Simulation summary

When Fe substituting for Mo in WMoS3Se [P3m1] (1 in 4) is calculated with PBE+D3(BJ), the net spin magnetic moment per cell is 2.001 Bohr magnetons and the max. atomic spin moment m<sub>s</sub> is 1.792 Bohr magnetons.
We ran DFT-PBEsol on a neutral Cl interstitial in LiCl [Immm] (under +1.6% of biaxial strain in the (110) plane, 32-atom cell) and found that its net spin magnetic moment per cell is 1 Bohr magnetons and its max. atomic spin moment m<sub>s</sub> is 0.209 Bohr magnetons.
When Cd replacing Al in ordered Mg<sub>0.5</sub>Zn<sub>0.5</sub>Al<sub>2</sub>O<sub>4</sub> [I-4m2] (1 out of 8) is calculated with PBE+D3(BJ) (remark: doubtful: a missing or small moment may come from starting with too little spin, or none), the net spin magnetic moment per cell is 0.000 Bohr magnetons and the max. atomic spin moment m<sub>s</sub> is 0.000 Bohr magnetons.
We ran PBE+D3(BJ) on a neutral Ga vacancy (next to 6 O) in Ga3NO3 [R-3m] (28-atom cell) (remark: doubtful) and found that its net spin magnetic moment per cell is 0.250 Bohr magnetons and its max. atomic spin moment m<sub>s</sub> is 0.038 Bohr magnetons.
When a neutral In vacancy defect (site 1 of 2) in Y<sub>3</sub>ScIn<sub>4</sub>Al<sub>4</sub>N<sub>12</sub> [P3m1] (24-atom supercell) is calculated with DFT-PBEsol (remark: doubtful: the moment doesn't fit the electron count, so bands are partly filled on this k-mesh), the net spin magnetic moment per cell is 2.375 Bohr magnetons and the max. atomic spin moment m<sub>s</sub> is 0.256 Bohr magnetons.
When As substituting for Se in ZrSn2S5Se [P3m1] (1 in 4) is calculated with PBE+D3(BJ) (remark: doubtful: the moment doesn't fit the electron count, so bands are partly filled on this k-mesh), the net spin magnetic moment per cell is 0.778 Bohr magnetons and the max. atomic spin moment m<sub>s</sub> is 0.203 Bohr magnetons.
We ran DFT (LDA) on a neutral Be vacancy defect in alpha-beryllium dichloride (30-atom supercell) and found that its net spin magnetic moment per cell is 2 Bohr magnetons and its max. atomic spin moment m<sub>s</sub> is 0.224 Bohr magnetons.
We ran DFT-HSE06 on Hf replacing Ti in TiNbO<sub>4</sub> [I-4m2] (1 out of 5) and found that its net spin magnetic moment per cell is 3.911 Bohr magnetons and its max. atomic spin moment m<sub>s</sub> is 0.575 Bohr magnetons.
We ran DFT-PBEsol on a neutral Ba vacancy (site 1 of 2) in Ba2SrTi3O9 [Pm] (30-atom cell) (remark: doubtful: the moment doesn't fit the electron count, so bands are partly filled on this k-mesh) and found that its net spin magnetic moment per cell is 1.051 Bohr magnetons and its max. atomic spin moment m<sub>s</sub> is 0.107 Bohr magnetons.
When a neutral Cs vacancy defect in cubic perovskite caesium cadmium fluoride [Pm-3m] (40-atom supercell) is calculated with DFT-PBE (remark: doubtful), the net spin magnetic moment per cell is 0.244 Bohr magnetons and the max. atomic spin moment m<sub>s</sub> is 0.009 Bohr magnetons.
When In substituting for Si in 2H-SiC [P63mc] (1 in 18) is calculated with DFT-PBEsol (remark: doubtful), the net spin magnetic moment per cell is 0.170 Bohr magnetons and the max. atomic spin moment m<sub>s</sub> is 0.016 Bohr magnetons.
We ran DFT-PBEsol on neutral antisite As on the Ga sublattice (site 1 of 3) in ordered Ga<sub>0.5</sub>Al<sub>0.5</sub>As [P3m1] (48-atom supercell) (remark: doubtful) and found that its net spin magnetic moment per cell is 0.191 Bohr magnetons and its max. atomic spin moment m<sub>s</sub> is 0.020 Bohr magnetons.
We ran DFT-PBE on a neutral H interstitial defect in Rb<sub>2</sub>MnS<sub>2</sub> [Ibam] (30-atom supercell) (remark: not the ground state) and found that its net spin magnetic moment per cell is 29 Bohr magnetons and its max. atomic spin moment m<sub>s</sub> is 4.072 Bohr magnetons.
We ran DFT-PBEsol on neutral antisite Sb on the Te sublattice (next to 2 Bi and 1 Sb) in a sheet of BiSbSTe<sub>2</sub> (20-atom supercell) (remark: doubtful: the moment doesn't fit the electron count, so bands are partly filled on this k-mesh) and found that its net spin magnetic moment per cell is 0.664 Bohr magnetons and its max. atomic spin moment m<sub>s</sub> is 0.048 Bohr magnetons.
When Ge replacing N (site 2 of 4) in α-trisilicon tetranitride (1 out of 16) is calculated with DFT-HSE06 (remark: doubtful), the net spin magnetic moment per cell is 0.000 Bohr magnetons and the max. atomic spin moment m<sub>s</sub> is 0.000 Bohr magnetons.
When Bi replacing Cd in ordered Zn<sub>0.5</sub>Cd<sub>0.5</sub>Te [P-4m2] (25% Bi doping) is calculated with DFT-PBEsol (remark: doubtful), the net spin magnetic moment per cell is 0.341 Bohr magnetons and the max. atomic spin moment m<sub>s</sub> is 0.098 Bohr magnetons.